Simulation summary

According to HSE06-D3(BJ)//r2SCAN+rVV10, tetrakis(dimethylamido)zirconium adsorbed on a full inhibitor layer of (dimethylamino)trimethylsilane (bound by SiMe3(NMe2) + H* → SiC3H9* + C2H7N; 2.8 per nm²), less one molecule per cell, on a-SiO2 (4.1 OH/nm²) (1.45 nm² cell) (remark: not checked against measurements; one patch of a glass that a learned potential made; the slab has a lower form) has a non-dissociative adsorption energy (negative if bound) of -0.84 eV.

At the optB88-vdW//r2SCAN+rVV10 level, PCl3 adsorbed on a-Al2O3 (7.2 OH/nm²) (1.11 nm² cell) (remark: not checked against measurements; includes a surface proton's move; one patch of a glass that a learned potential made; the slab has a lower form) shows a non-dissociative adsorption energy (negative if bound) of -0.84 eV.

According to HSE06-D3(BJ)//r2SCAN+rVV10, tetrakis(dimethylamido)hafnium adsorbed on a full inhibitor layer of iodoethane (bound by EtI → C2H5* + I*; 1.7 per nm²) on amorphous HfO2 with 6.7 OH per nm² (1.19 nm² cell) (remark: not checked against measurements; crowded by its periodic images; includes a rearrangement of the surface; one patch of a glass that a learned potential made) has a non-dissociative adsorption energy (negative if bound) of -0.97 eV.

At the HSE06-D3(BJ)//r2SCAN+rVV10 level, (cyclopentadienyl)tris(dimethylamido)hafnium adsorbed on a-MoO3 with 4.1 OH/nm² (Mo native oxide model) (1.46 nm² cell) (remark: not checked against measurements; an electron probably moves on adsorption; its electronic state is in doubt; one patch of a glass that a learned potential made) shows a non-dissociative adsorption energy (negative if bound) of -1.51 eV.

According to rev-vdW-DF2//r2SCAN+rVV10, tetrakis(dimethylamido)zirconium adsorbed on a full inhibitor layer of acetylacetone (enol) (bound by Hacac → C5H7O2* + ½ H2; 3.4 per nm²), less one molecule per cell, on bare TiN(100) (1.78 nm² cell) (remark: not checked against measurements) has a non-dissociative adsorption energy (negative if bound) of -0.48 eV.

According to rev-vdW-DF2//r2SCAN+rVV10, HfCl4 adsorbed on a full inhibitor layer of trimethoxy(propyl)silane (bound by Si(nPr)(OMe)3 → SiC6H15O3* + ½ H2; 1.8 per nm²), less one molecule per cell, on bare (111) face of platinum (1.67 nm² cell) (remark: not checked against measurements) has a non-dissociative adsorption energy (negative if bound) of -2.13 eV.

At the ωB97M-V//r2SCAN+rVV10 level, bis(cyclopentadienyl)ruthenium adsorbed on 4H-SiC(0001), with one H on each top Si atom (0.98 nm² cell) (remark: not checked against measurements; on the hexagonally stacked one of this polytype's two terraces) shows a non-dissociative adsorption energy (negative if bound) of -0.51 eV.

At the optB88-vdW//r2SCAN+rVV10 level, HfCl4 adsorbed on bare (110) face of copper (1.08 nm² cell) (remark: not checked against measurements) shows a non-dissociative adsorption energy (negative if bound) of -1.75 eV.

At the r2SCAN+rVV10 level, MoCl5 adsorbed on β-Si3N4(0001) with 6.0 OH/nm² and 6.0 NH/nm² (1.50 nm² cell) (remark: not checked against measurements; includes a surface proton's move; the slab has a lower form) shows a non-dissociative adsorption energy (negative if bound) of -1.64 eV.

At the r2SCAN+rVV10 level, MoO2Cl2 adsorbed on a full inhibitor layer of butanal (bound by butanal → C4H7O* + H*; 3.8 per nm²), less one molecule per cell, on bare (001) face of TiSi2 in the C54 structure (Strukturbericht notation) (1.57 nm² cell) (remark: not checked against measurements; includes a rearrangement of the surface; the slab has a lower form) shows a non-dissociative adsorption energy (negative if bound) of -3.37 eV.

According to RPBE//r2SCAN+rVV10, phenol adsorbed on bare (0001) face of ruthenium (1.01 nm² cell) (remark: not checked against measurements) has a non-dissociative adsorption energy (negative if bound) of -0.46 eV.

At the r2SCAN+rVV10 level, HfCl4 adsorbed on a full inhibitor layer of butyltrihydroxysilane (bound by Si(nBu)(OH)3 → SiC4H11O3* + ½ H2; 5.4 per nm²) on bare W(110) (1.48 nm² cell) (remark: not checked against measurements) shows a non-dissociative adsorption energy (negative if bound) of -0.38 eV.

At the rev-vdW-DF2//r2SCAN+rVV10 level, tetrakis(dimethylamido)hafnium adsorbed on hydroxylated wurtzite ZnO(0001) (5.6 bridging OH/nm²) (1.08 nm² cell) (remark: not checked against measurements; includes a rearrangement of the surface; the polar slab has an unscreened field) shows a non-dissociative adsorption energy (negative if bound) of -2.85 eV.

According to HSE06-D3(BJ)//r2SCAN+rVV10, tetrakis(tert-butoxo)hafnium adsorbed on AlN(0001) with three NH2 and one NH3 per four surface Al atoms (1.00 nm² cell) (remark: not checked against measurements; crowded by its periodic images; the polar slab has an unscreened field) has a non-dissociative adsorption energy (negative if bound) of -1.16 eV.

At the rev-vdW-DF2//r2SCAN+rVV10 level, H2 adsorbed on a full inhibitor layer of butylphosphonic acid (bound by BuPO3H2 + OH* → PC4H10O3* + H2O; 4.5 per nm²) on hydroxylated monoclinic ZrO2(-111), with 4.5 bridging OH per nm² (1.33 nm² cell) (remark: r2SCAN+rVV10 missed its lab check on layers' densities and losses; the reference surface relaxed to a lower form) shows a non-dissociative adsorption energy (negative if bound) of -0.07 eV.

According to ωB97M-V//r2SCAN+rVV10, MoO2Cl2 adsorbed on a full inhibitor layer of acetic acid (bound by AcOH + OH* → C2H3O2* + H2O; 3.4 per nm²), less one molecule per cell, on amorphous WO3 with 4.1 × 10¹⁴ OH/cm² (model of W native oxide) (1.46 nm² cell) (remark: not checked against measurements; one patch of a glass that a learned potential made) has a non-dissociative adsorption energy (negative if bound) of -0.85 eV.

According to r2SCAN+rVV10, bis(tert-butylimido)bis(dimethylamido)molybdenum adsorbed on a full inhibitor layer of (dimethylamino)trimethylsilane (bound by SiMe3(NMe2) → SiC5H14N* + ½ H2; 2.0 per nm²), less one molecule per cell, on bare (110) face of molybdenum (1.54 nm² cell) (remark: not checked against measurements) has a non-dissociative adsorption energy (negative if bound) of -3.26 eV.

At the r2SCAN+rVV10 level, (dimethylamino)trimethylsilane adsorbed on a-Ta2O5 (4.7 OH/nm²) (1.27 nm² cell) (remark: not checked against measurements; one patch of a glass that a learned potential made; the slab has a lower form) shows a non-dissociative adsorption energy (negative if bound) of -1.34 eV.

According to rev-vdW-DF2//r2SCAN+rVV10, tetrakis(dimethylamido)hafnium adsorbed on a full inhibitor layer of butanethiol (bound by BuSH + OH* → C4H9S* + H2O; 5.7 per nm²) on wurtzite-structure (B4) CoO(0001) with 5.7 bridging OH per nm², standing in for the native oxide of cobalt (1.40 nm² cell) (remark: not checked against measurements; this method nearly closes the oxide's gap) has a non-dissociative adsorption energy (negative if bound) of -0.50 eV.